r²SCAN shifted to the HSE06 gap run on cubic potassium aluminate finished: threshold energy for direct absorption of 10 per micrometer = 6.64 eV, α_dir(589 nm) = 0.00 per μm, ideal solar cell efficiency η (thickness L = 0.5 μm, direct absorption) = 0.0 %
r²SCAN+U shifted to the HSE06 gap run on NaLi₃Ni₄F₁₂ [#204] finished: threshold energy for direct absorption of 10 per micrometer = 6.65 eV, α_dir(589 nm) = 0.00 per μm, ideal solar cell efficiency η (thickness L = 0.5 μm, direct absorption) = 0.0 %
r²SCAN+U shifted to the HSE06 gap run on cubic perovskite rubidium nickel fluoride finished: threshold energy for direct absorption of 10 per micrometer = 6.74 eV, α_dir(589 nm) = 0.00 per μm, ideal solar cell efficiency η (thickness L = 0.5 μm, direct absorption) = 0.0 %
r²SCAN+rVV10 shifted to the HSE06 gap run on Cs2AgAcCl6 [Fm-3m] finished: threshold energy for direct absorption of 10 per micrometer = 6.10 eV, α_dir(589 nm) = 0.00 per μm, ideal solar cell efficiency η (thickness L = 0.5 μm, direct absorption) = 0.0 %
r²SCAN+U shifted to the HSE06 gap run on Ra₂MnZrO₆ [#225] finished: threshold energy for direct absorption of 10 per micrometer = 3.34 eV, α_dir(589 nm) = 0.00 per μm, ideal solar cell efficiency η (thickness L = 0.5 μm, direct absorption) = 2.8 %
r²SCAN shifted to the HSE06 gap run on pyrochlore lutetium pyrogermanate [#227] finished: threshold energy for direct absorption of 10 per micrometer = 6.60 eV, α_dir(589 nm) = 0.00 per μm, ideal solar cell efficiency η (thickness L = 0.5 μm, direct absorption) = 0.0 %
r²SCAN shifted to the HSE06 gap run on Rb₂LiSbF₆ [#225] finished: threshold energy for direct absorption of 10 per micrometer = 5.79 eV, α_dir(589 nm) = 0.00 per μm, ideal solar cell efficiency η (thickness L = 0.5 μm, direct absorption) = 0.0 %
r²SCAN+rVV10 shifted to the HSE06 gap run on K₂CuAuCl₆ [#139] finished: threshold energy for direct absorption of 10 per micrometer = 0.65 eV, ideal solar cell efficiency η (thickness L = 0.5 μm, direct absorption) = 14.0 %
r²SCAN+rVV10 shifted to the HSE06 gap run on Zr2At3Br3 [P-62m] finished: threshold energy for direct absorption of 10 per micrometer = 1.36 eV, ideal solar cell efficiency η (thickness L = 0.5 μm, direct absorption) = 18.2 %
r²SCAN shifted to the HSE06 gap run on SrCu₃Ti₄O₁₂ (strontium copper titanate) [#204] finished: threshold energy for direct absorption of 10 per micrometer = 3.62 eV, α_dir(589 nm) = 0.00 per μm, ideal solar cell efficiency η (thickness L = 0.5 μm, direct absorption) = 1.2 %
r²SCAN shifted to the HSE06 gap run on double perovskite barium lutetium tantalate finished: threshold energy for direct absorption of 10 per micrometer = 5.37 eV, α_dir(589 nm) = 0.00 per μm, ideal solar cell efficiency η (thickness L = 0.5 μm, direct absorption) = 0.0 %
r²SCAN+U shifted to the HSE06 gap run on cubic MnZrF6 [Fm-3m] finished: threshold energy for direct absorption of 10 per micrometer = 7.15 eV, α_dir(589 nm) = 0.00 per μm, ideal solar cell efficiency η (thickness L = 0.5 μm, direct absorption) = 0.0 %
r²SCAN shifted to the HSE06 gap run on Sr₂TcO₃N [#63] finished: threshold energy for direct absorption of 10 per micrometer = 1.26 eV, ideal solar cell efficiency η (thickness L = 0.5 μm, direct absorption) = 28.0 %
r²SCAN shifted to the HSE06 gap run on Cs2NaTbF6 [Fm-3m] finished: threshold energy for direct absorption of 10 per micrometer = 10.13 eV, α_dir(589 nm) = 0.00 per μm, ideal solar cell efficiency η (thickness L = 0.5 μm, direct absorption) = 0.0 %
r²SCAN+U shifted to the HSE06 gap run on Rb₂SrMnF₆ [#225] finished: threshold energy for direct absorption of 10 per micrometer = 8.92 eV, α_dir(589 nm) = 0.00 per μm, ideal solar cell efficiency η (thickness L = 0.5 μm, direct absorption) = 0.0 %
r²SCAN+rVV10 shifted to the HSE06 gap run on Cs2KGaCl6 [Fm-3m] finished: threshold energy for direct absorption of 10 per micrometer = 5.95 eV, α_dir(589 nm) = 0.00 per μm, ideal solar cell efficiency η (thickness L = 0.5 μm, direct absorption) = 0.0 %
r²SCAN+U shifted to the HSE06 gap run on Co₂Ti₃P₆TeO₂₄ [#146] finished: threshold energy for direct absorption of 10 per micrometer = 1.72 eV, ideal solar cell efficiency η (thickness L = 0.5 μm, direct absorption) = 15.8 %
r²SCAN+rVV10 shifted to the HSE06 gap run on Zr(BH₄)₄ [#215] finished: threshold energy for direct absorption of 10 per micrometer = 6.68 eV, α_dir(589 nm) = 0.00 per μm, ideal solar cell efficiency η (thickness L = 0.5 μm, direct absorption) = 0.0 %
r²SCAN+rVV10 shifted to the HSE06 gap run on Cs₂PdI₂Br₄ [#139] finished: threshold energy for direct absorption of 10 per micrometer = 1.64 eV, ideal solar cell efficiency η (thickness L = 0.5 μm, direct absorption) = 22.8 %
r²SCAN shifted to the HSE06 gap run on samarium gallium garnet (Sm₃Ga₅O₁₂) finished: threshold energy for direct absorption of 10 per micrometer = 6.31 eV, α_dir(589 nm) = 0.00 per μm, ideal solar cell efficiency η (thickness L = 0.5 μm, direct absorption) = 0.0 %
r²SCAN shifted to the HSE06 gap run on Sr2InVO6 [Fm-3m] finished: threshold energy for direct absorption of 10 per micrometer = 3.58 eV, α_dir(589 nm) = 0.00 per μm, ideal solar cell efficiency η (thickness L = 0.5 μm, direct absorption) = 2.4 %
r²SCAN shifted to the HSE06 gap run on ZnBe₃Se₄ [#215] finished: threshold energy for direct absorption of 10 per micrometer = 4.88 eV, α_dir(589 nm) = 0.00 per μm, ideal solar cell efficiency η (thickness L = 0.5 μm, direct absorption) = 0.2 %
r²SCAN shifted to the HSE06 gap run on Ra₂SrTeO₆ [#225] finished: threshold energy for direct absorption of 10 per micrometer = 6.29 eV, α_dir(589 nm) = 0.00 per μm, ideal solar cell efficiency η (thickness L = 0.5 μm, direct absorption) = 0.0 %
r²SCAN+U shifted to the HSE06 gap run on K₂CaNiF₆ [#225] finished: threshold energy for direct absorption of 10 per micrometer = 7.01 eV, α_dir(589 nm) = 0.00 per μm, ideal solar cell efficiency η (thickness L = 0.5 μm, direct absorption) = 0.0 %
r²SCAN shifted to the HSE06 gap run on rock-salt potassium fluoride finished: threshold energy for direct absorption of 10 per micrometer = 8.98 eV, α_dir(589 nm) = 0.00 per μm, ideal solar cell efficiency η (thickness L = 0.5 μm, direct absorption) = 0.0 %
r²SCAN+rVV10 shifted to the HSE06 gap run on HgTaI₆ [#12] finished: threshold energy for direct absorption of 10 per micrometer = 1.25 eV, ideal solar cell efficiency η (thickness L = 0.5 μm, direct absorption) = 31.3 %
r²SCAN shifted to the HSE06 gap run on Rb2AgInF6 [Fm-3m] finished: threshold energy for direct absorption of 10 per micrometer = 6.80 eV, α_dir(589 nm) = 0.00 per μm, ideal solar cell efficiency η (thickness L = 0.5 μm, direct absorption) = 0.0 %
r²SCAN shifted to the HSE06 gap run on (NH₄)₂NaGaF₆ [#225] finished: threshold energy for direct absorption of 10 per micrometer = 9.06 eV, α_dir(589 nm) = 0.00 per μm, ideal solar cell efficiency η (thickness L = 0.5 μm, direct absorption) = 0.0 %
r²SCAN+rVV10 shifted to the HSE06 gap run on C₄₂H₂₄N₄ [#2] finished: threshold energy for direct absorption of 10 per micrometer = 0.89 eV, ideal solar cell efficiency η (thickness L = 0.5 μm, direct absorption) = 23.6 %
r²SCAN+U shifted to the HSE06 gap run on LaVF₆ [#225] finished: threshold energy for direct absorption of 10 per micrometer = 7.49 eV, α_dir(589 nm) = 0.00 per μm, ideal solar cell efficiency η (thickness L = 0.5 μm, direct absorption) = 0.2 %
r²SCAN shifted to the HSE06 gap run on Rb2KAlH6 [Fm-3m] finished: threshold energy for direct absorption of 10 per micrometer = 5.81 eV, α_dir(589 nm) = 0.00 per μm, ideal solar cell efficiency η (thickness L = 0.5 μm, direct absorption) = 0.0 %
r²SCAN+U+rVV10 shifted to the HSE06 gap run on K₂NaCrCl₆ [#225] finished: threshold energy for direct absorption of 10 per micrometer = 4.59 eV, α_dir(589 nm) = 0.00 per μm, ideal solar cell efficiency η (thickness L = 0.5 μm, direct absorption) = 0.0 %